First-principles data

Zr<sub>2</sub>Ni [C2/m]
functional: DFT-r2SCAN
B<sub>0</sub>: 116 GPa
experimental value: Zr2Ni (CuAl2 type (C16), I4/mcm): bulk modulus = 119 GPa (extrapolated to 0 K)

LiCd<sub>2</sub>IO<sub>6</sub> [R-3]
functional: DFT-r2SCAN
valence-band separation E<sub>v1</sub> − E<sub>v2</sub>: 0.00 eV

Ag4ICl8 [C2/m]
functional: r²SCAN+rVV10
Bader partial charge averaged over Ag sites: 0.68 e
Bader partial charge averaged over I sites: 1.07 e
Bader partial charge averaged over Cl sites: -0.48 e

LiSrAlF6 [P-31c]
functional: DFT-r2SCAN
Bader partial charge averaged over Li sites: 0.92 e
Bader partial charge averaged over Sr sites: 1.76 e
Bader partial charge averaged over Al sites: 2.64 e
Bader partial charge averaged over F sites: -0.89 e